Q: What does rev-vdW-DF2 give for the elementary step SiF(ads) + H(ads) → HF(ads) + Si(ads) on Pt(111)?
A: The TS F···Si distance (bond cleavage) is 2.02 Å, the forming F-H bond distance at the TS is 1.11 Å, the magnitude of the TS imaginary frequency with the slab atoms held fixed is 462 cm-1, the net QTAIM charge on the adsorbate in the transition state is 1.23 e and the ZPE correction to E_a,fwd is -0.04 eV.